First-principles data

unsupported (010) nanosheet of 7 cation layers taken from the θ polymorph of Al₂O₃ (C2/m), clean slab, indexed to a 11.8 × 2.9 × 5.6 Å bulk cell by r²SCAN+rVV10 (remark: not checked against measurements) -> surface excess stress parallel to the cell edge of length 5.61 Å (positive values indicate tension) -0.37 N/m, diagonal component of the surface stress tensor perpendicular to the 5.61 Å lattice vector (tension taken as positive) 3.41 N/m, absolute off-diagonal component of the surface stress tensor, with one axis along the 5.61 Å cell edge 0.58 N/m